Calculated properties

crystal	symmetry	system	theory	remark	surface energy γ [J m⁻²]
AgCd₃O₁₂P₃Pd	No. 15	(010)-oriented surface	r²SCAN+rVV10	-	0.86
Hg₂STeTi	No. 164	(0001)-oriented surface	r²SCAN	-	0.04
AgInZrF8	P-1	(110) surface	r²SCAN	-	0.45
Y2Ni12P7	P-6	(0001) surface, no spin	r²SCAN+rVV10	-	1.88
lithium bismuth sulfide LiBi₄S₇	No. 12	(203̄)-oriented surface	r²SCAN+rVV10	-	0.32
BiIMg₄Se₂	No. 82	(103)-oriented surface	r²SCAN	-	0.43
ThSiC2	I-42d	(310) surface	r²SCAN	-	1.37
magnesium tin telluride Mg₂Sn₇Te₁₀	No. 123	(101)-oriented surface	r²SCAN+rVV10	-	0.34
NaNO3	Pnma	(110) surface	r²SCAN+rVV10	-	0.35
barium iron oxide Ba₂Fe₂O₅	No. 123	(211)-oriented surface	r²SCAN	-	0.83
cotunnite-type Cl₂Sn	-	(015)-oriented surface	r²SCAN+rVV10	-	0.23
AlCsN₅Si₂Ta	No. 8	(001)-oriented surface	r²SCAN	-	0.06
Cs2MgHg2Te4	Ibam	(001) surface	r²SCAN	-	0.20
Bi₄CuDy₂Mg₂Ni	No. 25	(001)-oriented surface, without spin polarization	r²SCAN+rVV10	-	0.56
PdPtInPb intermetallic	No. 63	(151)-oriented surface	r²SCAN	-	0.75
Cd₈Cu₁₆PbS₂₄Si₇Te₈	No. 8	(101̄)-oriented surface	r²SCAN	may be polar	0.42